## Pt4AlGa3Ge4 [P-43m]
r2SCAN results
density: 10.27 g/cm³
mean distance to the nearest neighbour: 2.567 Å
lattice constant a: 5.957 Å
mean distance from Ga to its 4 nearest neighbours: 2.592 Å
mean distance from Al to its 4 nearest neighbours: 2.543 Å

## hexagonal Y<sub>2</sub>ZnAl<sub>3</sub> [P6<sub>3</sub>/mmc]
PET-OMAD-S (machine-learned potential) results
remark: without LO-TO splitting
highest zone-center phonon: 363 cm⁻¹

## tetragonal YScZnAg [P4mm]
PET-MAD-S 1.6 (machine-learned potential) results
elastic constant C44: 39.44 GPa
Poisson's ratio (Hill average): 0.300
longitudinal speed of sound in a polycrystal: 4.368 km/s
transverse speed of sound in a polycrystal: 2.335 km/s
elastic Debye temperature: 280.2 K

## TiGa [P4/mmm]
OFR2 results
remark: doubtful
density of states within about 0.2 eV of the Fermi level: 0.803 states/eV per atom